Calculated properties

According to ωB97M-V//ωB97X-D3(BJ), the gas-phase dissociative electron attachment e⁻ + WOF2 → WOF⁻ + F (remark: not checked against measurements; a ground state's spin is unsure) has a thermochemical threshold energy at 0 K of 4.28 eV.
According to ωB97M-V//ωB97X-D3(BJ), the gas-phase ion-pair formation e⁻ + dmbd → CH3C(CH2)C(CH)CH3⁺ (rearranged) + H⁻ + e⁻ (parent molecule: 2,3-dimethyl-1,3-butadiene) (remark: not checked against measurements) has a thermochemical threshold energy at 0 K of 10.06 eV.